Calculated properties

Q: What does PET-OMat-S (machine-learned potential) give for Heusler MnNi2Sb?
A: The compression modulus is 130 GPa.

Task: estimate the PET-MAD-S 1.6 (machine-learned potential) result for the cesium thallium arsenide Cs4TlAs3 [Pmm2].
Answer: compression modulus 17 GPa

Q: What does HSE06 give for intermetallic Eu3Mg4Y [P4/mmm]?
A: The compression modulus is 24 GPa.

Task: estimate the PET-MAD-S 1.6 (machine-learned potential) result for InGaB2As4 [Cm].
Answer: compression modulus 88 GPa

Task: estimate the PET-OMat-S (machine-learned potential) result for TaWCo6 [Pmm2].
Answer: compression modulus 237 GPa

Q: What does r2SCAN give for AgSbTe2 [Cmmm]?
A: The compression modulus is 54 GPa.
In the lab, AgSbTe2 (Fm-3m) shows a bulk modulus of 45 GPa.

Task: estimate the MACE-MPA-0 (machine-learned potential) result for the potassium silver ruthenium chloride KAgRuCl6 [P312].
Answer: compression modulus 12 GPa

Q: What does LDA give for the manganese palladium antimonide MnPd5Sb [P4/mmm]?
A: The compression modulus is 180 GPa.

Q: What does EAM (force field) give for TaCu5 [P-62m]?
A: The compression modulus is 134 GPa.

Q: What does optPBE-vdW give for ReRuFeAl [F-43m]?
A: The compression modulus is 230 GPa.

Q: What does r2SCAN give for cubic NiP2 [Pa-3]?
A: The compression modulus is 157 GPa.

Q: What does HISS give for KUF6 [R-3]?
A: The compression modulus is 10 GPa.

Q: What does LDA give for Sr2SeI2 [R-3m]?
A: The compression modulus is 24 GPa.

Q: What does MACE-MPA-0 (machine-learned potential) give for Sc6HfZrO2 [Cm]?
A: The compression modulus is 92 GPa.

Q: What does MACE-MPA-0 (machine-learned potential) give for the strontium magnesium phosphide SrMg5P4 [P-3m1]?
A: The compression modulus is 61 GPa.

Task: estimate the MACE-MPA-0+D3(BJ) (machine-learned potential) result for the magnesium zinc oxide Mg4Zn3O7 [R-3m].
Answer: compression modulus 169 GPa